Calculated properties

With DFT-HSE06, we obtain for Cu2ZnY2S5 (Cm) a calculated min. direct gap of 2.273 eV. Calculations on Mg2HfGeO6 (R3) (under uniaxial strain of +2.4% in the [0001] direction) with MN12-SX yield a calculated min. direct gap of 5.804 eV. With DFT-PBEsol, we obtain for BaRhO6I (P312) (pressure: 5 GPa) (remark: doubtful: two programs disagree under PBEsol) a calculated min. direct gap of 1.248 eV. Calculations on In3Ga2AlP6 (Pm) (shear strain of +4.5% between the [010] and [100] directions) with HSE06@PBE yield a calculated min. direct gap of 1.768 eV.